First-principles data

| Crystal | Symmetry | System | Theory | Remark | Result |
|---|---|---|---|---|---|
| aqueous reaction Si(NHSiH3)(OH)2-NHSiH3 + F⁻ + NH4⁺ (Si–N cleavage, silicon nitride cluster model) | - | 3 further explicit waters, etchant at 1 mol/L, its parts already together, associative path | ωB97M-V/SMD//B3LYP-D4 | this method missed its lab check | electronic energy of the product complex relative to the separated reactants -68.8 kJ/mol |
| cubic Ir | Fm-3m, #225 | (111) cleavage with Cr replacing Ir atoms at the fracture plane, 3.91 Cr per nm² or 1 per 4 primitive cells of the plane, neutral cell, cut between atomic planes 2.22 Å apart | RPBE on rescaled r2SCAN geometries | not checked against measurements | relaxed work of separation (both faces together) 4.41 J/m² |
| α-cristobalite SiO2(101) slab bearing 4.9 single silanols (≡Si-OH) per square nanometer of surface | - | band of the bend of OH bonded to Si (one mode per cell) at the reacting site after the step Hf-O-H* + Hf(NMe2)4 → Hf-O-Hf(NMe2)3* + HNMe2 (earlier: HfCl4 binds at O-H and loses Cl as HCl, then H2O replaces the grafted group's Cl with OH, releasing HCl (three times)), 1.6 nm² cell | rev-vdW-DF2 | such values missed their lab check in r2SCAN+rVV10; the product may have lower forms | harmonic wavenumber 1323 cm-1 |
| uncovered (0001) face of ruthenium | - | band of the skeletal bend at N bonded to two C and two Ru (mixed with the rock of CH3 bonded to N; symmetric Ru-N stretch of N bonded to two C and two Ru; the higher in wavenumber of 2 such; one mode per cell) at the reacting site after the step SiMe3* → SiMe2* + Me* (earlier: SiMe3(NMe2) dissociates at its bond to NMe2), 1.0 nm² cell | r2SCAN+rVV10 | the product may have lower forms | share of the named motion in the band 50 % |
| amorphous ternary oxide containing gallium and zinc in a mole ratio of 5 to 1 | - | O atom (bonded to 2 Ga and 1 Zn; 3.16 Å from the defect) at interstitial H (charge +1; as a hydroxyl; nearest metals Ga at 2.4 Å, Ga at 2.4 Å, Ga at 2.5 Å, Ga at 2.9 Å and Zn at 3.1 Å) | HSE06 on r2SCAN geometries | such values missed their lab check; a learned potential made the glass | quadrupole coupling C_Q of ¹⁷O 5.47 MHz |
| monoclinic HfO2 | P21/c, #14 | hafnium-site scandium, charge +1, spin 1, about C1 symmetry, nucleus: O with 2 Hf at 2.16 to 2.27 Å and 1 Sc at 2.19 Å, 2.72 Å from the atom with the most spin | DD-PBE0 on HSE06 geometries | a lower, rearranged state exists | isotropic ¹⁷O hyperfine coupling a -24.3 MHz; axial ¹⁷O hyperfine coupling b (A∥ = a + 2b) -56.1 MHz; quadrupole coupling eQVzz/h of ¹⁷O -13.0 MHz; net spin on the atom (in its Voronoi cell) 0.789 electrons |
| wurtzite GaN | P63mc, #186 | magnesium–beryllium defect pair (Mg_Ga–Be_i), in its lowest form at each charge | HSE06 | not checked against measurements | lowest principal value of the elastic dipole (positive if it expands the crystal) (charge +1, Fermi level at the valence band top) 6.6 eV; middle principal value of the elastic dipole (positive if it expands the crystal) (charge +1, Fermi level at the valence band top) 9.4 eV; highest principal value of the elastic dipole (positive if it expands the crystal) (charge +1, Fermi level at the valence band top) 11.9 eV |
| bare Ag(111) following bromine adsorption, 4.6 × 10¹⁴ cm⁻² Br added | - | 0.86 nm² cell | r2SCAN+rVV10 | this method missed its lab check on level shifts | work function 5.49 eV; change in work function from the unmodified surface 0.99 eV |
| interstitial O near the interface of orthorhombic Hf0.5Zr0.5O2(100) on amorphous SiO2 | - | 1.0 Å into the amorphous SiO2 from interface 2, bonded to 1 O at charge +2, bonded to 1 Hf + 1 Si at charge -2 | HISS | one site in one model; includes a wider rearrangement of the stack; the defect moves or rebonds away from this site; its depth differs with its charge; the same calculation in HSE06 missed its lab check | transition level above valence band of orthorhombic Hf0.5Zr0.5O2 (+2/-2) 2.91 eV |
| monoclinic ZrO2(-111) hydroxylated to 4.5 bridged OH groups/nm² | - | surface Zr atom (bonded to 6 O, and to Cl of the adsorbate; 1.6 Å below the adsorbate-free surface's top heavy atom; one of 2 alike) beside intact adsorbed Cl2, coverage 0.75 per nm² | r2SCAN ΔSCF on r2SCAN+rVV10 geometries | its lab check passed, but had no case like this; its calibration, in a metal, may not carry over; at best metastable, as a reacted form is lower; a bond of the surface opens; less sure for a transition metal in a compound | core-level Zr 3d5/2 binding energy (from the vacuum level of the adsorbate-free surface, calibrated to one measured line) 185.88 eV |
| fragmentation of surface-bound Al(CH3)3 into Al(CH3)2 and CH3 adsorbates on Al-terminated RuAl(100) after preadsorption of 14.9 × 10¹⁴ F atoms/cm² | - | 1.07 nm² cell | harmonic transition-state theory on RPBE//rev-vdW-DF2 | the surface itself rearranges | log10 of the forward rate constant in s⁻¹ (200 °C) 0.7; log10 of the forward rate constant in s⁻¹ (300 °C) 2.6; log10 of the forward rate constant in s⁻¹ (400 °C) 3.8; log10 of the backward rate constant in s⁻¹ (300 °C, per site at unit coverages) 3.2 |
| 4H-CSi | - | carbon-site tantalum, 4H polytype, quasi-cubic (k) C site, charge +2, 1 unpaired electron, Ta relaxed off the site, no free-carrier scattering, 1e20 defects/cm³, 300 K, relaxation-time approximation | HSE06 (partly with r2SCAN force constants) + T-matrix and Boltzmann transport | the same calculation in r2SCAN missed its lab check on dopants that give free carriers; the defect's scattering is probably a little low; leaves out scattering by the defect's spin or reorientation; from a small supercell, whose images affect the defect strongly | phonon frequency (below which 50% of the heat is carried) 2.1 THz; phonon mean free path (below which 50% of the heat is carried) 760 nm |
| hydroxylated α-Al2O3(1-102), with 4.1 terminal OH and 4.1 bridging OH per nm², after adsorbing 6.6 HCl per nm² | - | reaction HCl(g) → HCl(surface, split or whole), 1.22 nm² cell | HSE06//r2SCAN+rVV10 | not checked against measurements; a rebuilt layer, which a real surface needn't reach; the starting surface has a lower form | mean reaction energy (from zero up to this coverage) -1.13 eV; mean reaction energy (from 4.9 per nm² up to this coverage) -0.18 eV |
| bare tetragonal SrTiO3(001), SrO-ended | - | ordered monolayer of the carboxylic acid C19H38O2 (R-COOH → RCOO* + H*, R = octadecyl, H* on a surface anion), 4.95 molecules per nm², 3 per cell | rev-vdW-DF2 | this kind of calculation missed its lab check; such tilts were far too large | mean tilt of the tails from the surface normal 32 degrees |
| a bilayer of MoSSe (Se-Mo-S from the bottom) on MoSSe (S-Mo-Se from the bottom) sliding from AbA BcB to AbA CaC stacking | - | at -4% biaxial strain, sites lettered from the bottom, anions in capitals | optB86b-vdW | not checked against measurements | lattice constant (fixed at the lone layer's with this strain) 3.096 Å; change in the electrostatic potential step (vacuum above minus below) 42.4 mV; switchable 2D polarization (half the magnitude of the change in the vertical dipole per area) 0.188 pC/m; 2D elastic constant C11 of one layer 172.1 N/m; 2D elastic constant C12 of one layer 35.6 N/m |
| InGaZnO4:W (R3m) at a doping concentration of 4.9×10²⁰ cm⁻³ (4% of Zn replaced) | - | crystal with Ga and Zn in separate layers, periodic array of neutral dopants, at the undoped r2SCAN lattice, site symmetry 3m, no spin-orbit coupling | TASK on r2SCAN geometries | the same calculation in HSE06 missed its lab check | optical effective mass along c (undoped host with as many electrons in rigid bands) 0.444 m_e; optical effective mass perpendicular to c (undoped host with as many electrons in rigid bands) 0.415 m_e |
| Ni(111) with an adatom | - | reaction NiCl2(CO)* → NiCl2(CO)(g) at the added Ni atom (originally bonded to 3 Ni), 1.30 nm² cell | rev-vdW-DF2//r2SCAN+rVV10 | not checked against measurements; a state may be metastable; another spin state is close in energy | desorption energy of the etch product 3.92 eV |
| amorphous ternary oxide containing indium and gallium in a mole ratio of 1 to 1 | - | O atom (bonded to 2 In and 1 Ga; 2.95 Å from the defect) at an O vacancy (charge +2; the missing O was bonded to 3 In and 1 Ga; nearest metals In at 2.1 Å, Ga at 2.2 Å, In at 2.3 Å, In at 2.6 Å and Ga at 3.4 Å) | r2SCAN | such values missed their lab check; a learned potential made the glass | quadrupole coupling C_Q of ¹⁷O 5.06 MHz; field-gradient asymmetry η 0.71 |
| wurtzite ZnO, clean (10-10) surface | - | ordered monolayer of the phosphonic acid C11H25O3P (R-PO(OH)2 → RPO3H* + H*, R = undecyl, H* on a surface anion) | BEEF-vdW on rev-vdW-DF2 geometries | not checked against measurements; a small difference, which magnifies errors; at one density or more, protons moved, so the layer isn't quite the equation's product | reaction energy per added molecule (on going from 2.39 to 2.98 per nm², negative if favourable) -3.0 eV |
| gaseous Hf(OMe)4(py) | - | name: tetramethoxo(pyridine)hafnium | G0W0@ωB97X-D3(BJ)//ωB97X-D3(BJ) | not checked against measurements | binding energy of occupied level 1 (counted from the highest, with levels of like energy grouped) 9.4 eV; binding energy of occupied level 2 (counted from the highest, with levels of like energy grouped) 9.8 eV; binding energy of occupied level 3 (counted from the highest, with levels of like energy grouped) 10.1 eV; binding energy of occupied level 4 (counted from the highest, with levels of like energy grouped) 10.1 eV; binding energy of occupied level 5 (counted from the highest, with levels of like energy grouped) 10.5 eV; binding energy of occupied level 6 (counted from the highest, with levels of like energy grouped) 11.1 eV |
| monoclinic GaInO4Zn | P2/m, #10 | fluorine–fluorine defect pair (F_i–F_i), with its cations ordered, net spin 1 μB at charge -1 and 0 μB at charge -2, in a metastable form at charge -2 | r2SCAN | one charge is never the lowest (negative U) | mass-weighted displacement ΔQ between the charge states (-1/-2) 2.39 amu^½ Å; largest displacement of an atom between the charge states (-1/-2) 0.15 Å |
| interstitial O near the SiO2 interfaces with the +c and −c polar faces of 4H-SiC (interface model 3) | - | 0.3 Å into the 4H-SiC from interface 1, the Si face, (0001), of 4H-SiC against SiO2, bonded to 2 Si at charge 0, bonded to 2 Si at charge -2 | TASK | one site in one model; the defect moves or rebonds away from this site; its depth differs with its charge; the same calculation in HSE06 missed its lab check | transition level above valence band of 4H-SiC (0/-2) 0.69 eV |
| Si | Fd-3m | interstitial Ta at the 90° Shockley partial, Burgers vector 1/6⟨112⟩, line along ⟨110⟩, glide plane (111), core structure: glide set, with the single-period reconstruction, one defect per 15.4 Å of line | HSE06 on r2SCAN geometries | not checked against measurements | most stable charge state (at the core, Fermi level at mid-gap) 0.00 e; most stable charge state (in the bulk, Fermi level at mid-gap) 0.00 e; transition level above the bulk valence band (+1/0, at the core) 0.55 eV; transition level above the bulk valence band (+2/+1, in the bulk) 0.38 eV; transition level above the bulk valence band (+1/0, in the bulk) 0.55 eV; transition level above the bulk valence band (0/-1, in the bulk) 0.98 eV |
| gas-phase ligand exchange ScCl3 + Si(CH3)3(N(CH3)2) → Sc(N(CH3)2)Cl2 + SiCl(CH3)3 | - | - | ωB97M-V//ωB97X-D3(BJ) | not checked against measurements; the saddle lies below the separated products | activation enthalpy at 298 K (from separated reactants, singlet path) 4.4 kJ/mol |